First-principles data

| formula | system | theory | remark | ΔE_mix vs. isostructural 2D HAlO2 and 2D HAlS2 [meV/atom] |
|---|---|---|---|---|
| HAlSO | 2D sheet | PET-OMat-S (machine-learned potential) | doubtful: the cell and its end members may not have kept one structure | -11.83 |